Computed values

[GGA-PBEsol] As5HfLa4 (100) (I4), slab thickness = 9.4 Å: density of states within about 0.2 eV of the Fermi level = 0.403 states/eV per atom
[r2SCAN+SOC] HfRhSi (001) (Pnma), slab thickness = 11.1 Å: density of states within about 0.2 eV of the Fermi level = 0.738 states/eV per atom
[DFT-LDA] AlY, (001) surface slab, thickness: approx. 11 Å: density of states within about 0.2 eV of the Fermi level = 0.888 states/eV per atom
[HSE12] La2AuCu (Pmn21), (110) surface, 7.9 Å film: density of states within about 0.2 eV of the Fermi level = 0.689 states/eV per atom
[DFT-LDA] BaCo2N2 (I4/mcm): density of states within about 0.2 eV of the Fermi level = 0.203 states/eV per atom
[HISS] Ag2Au5In3 (001) (C2/c), slab thickness = 7.7 Å: density of states within about 0.2 eV of the Fermi level = 0.305 states/eV per atom
[mTASK] Y3Rh (Pnma), (100) surface, 10.6 Å film: density of states within about 0.2 eV of the Fermi level = 1.093 states/eV per atom
[optB88-vdW] Au2Ga2ScY (11-20) (P-3m1), slab thickness = 4.4 Å: density of states within about 0.2 eV of the Fermi level = 1.006 states/eV per atom
[r²SCAN] Mo7V5 (100) (C2/m), slab thickness = 12.9 Å (remark: doubtful): density of states within about 0.2 eV of the Fermi level = 0.738 states/eV per atom
[HSE] CoFeNi3 (001) (Cmcm), slab thickness = 6.9 Å (remark: doubtful: the cells may be in different spin or electronic states, so their differences needn't come from the stated change): density of states within about 0.2 eV of the Fermi level = 0.207 states/eV per atom, spin polarisation near the Fermi level = -8.07 %, largest spin moment on one atom = 3.391 μB
[vdW-DF2] FeGaV, (110) surface slab, thickness ~10 Å, In replacing the outermost Ga atoms: density of states within about 0.2 eV of the Fermi level = 0.839 states/eV per atom, spin polarisation near the Fermi level = 0.71 %, largest spin moment on one atom = 0.449 μB
[r²SCAN] W4Mo3 (C2/m), (110) surface, 8.6 Å film: density of states within about 0.2 eV of the Fermi level = 0.814 states/eV per atom
[r2SCAN+D3(BJ)-ATM+SOC] Ag2AuPt (110) (Pmm2), slab thickness = 9.2 Å (remark: doubtful): density of states within about 0.2 eV of the Fermi level = 0.367 states/eV per atom
[HSE] Sr2CaAu (Pnma), (001) surface, 10.7 Å film: density of states within about 0.2 eV of the Fermi level = 0.721 states/eV per atom
[r²SCAN] CoFe2MnNi2 (P4mm): density of states within about 0.2 eV of the Fermi level = 0.661 states/eV per atom, spin polarisation near the Fermi level = -34.89 %, largest spin moment on one atom = 3.137 μB
[BLYP] Co4IrNi3 (11-20) (P3m1), slab thickness = 5.1 Å: density of states within about 0.2 eV of the Fermi level = 1.480 states/eV per atom, spin polarisation near the Fermi level = -58.51 %, largest spin moment on one atom = 1.865 μB